In6AlGaP8 in Pm; PBE+D3 (remark: doubtful: it includes the strain energy of another functional's geometry); mixing energy relative to In₃AlP₄ and In₃GaP₄ in the R3m structure: 0.366 meV per atom